{"compound": "lithium chloride", "space_group": "No. 71", "system": "Zn(Li), doped at 1 in 27, biaxially strained by +1.5% in the (110) plane", "method": "PBE0+D4", "calculated max. energy gap near E_F [eV]": 4.318, "calculated gap between the highest occupied and lowest unoccupied levels [eV]": 2.050, "total magnetic moment per cell [μB]": 1, "largest local spin magnetic moment μ_spin [μB]": 0.400, "experimental value": "undoped LiCl (rock salt, Fm-3m): band gap = 9.4 eV (mostly low-temperature values)"}
{"compound": "Hf2Ti4C3N3", "space_group": "P1", "system": "F substituting for C (site 3 of 3), 1 in 6", "method": "DFT (PBEsol)", "substitution energy E_sub [eV]": -2.25}
{"compound": "Pb1 Se5 Sn4", "space_group": "No. 139", "method": "DFT (PBEsol)", "remark": "without LO-TO splitting", "ω_max(Γ) [cm-1]": 143}
{"compound": "alpha-trizinc diphosphide", "space_group": "No. 137", "system": "neutral Li(i), supercell of 40 atoms, under phosphorus-rich conditions", "method": "PET-MAD-S 1.6 (machine-learned potential)", "formation enthalpy [eV]": -0.78}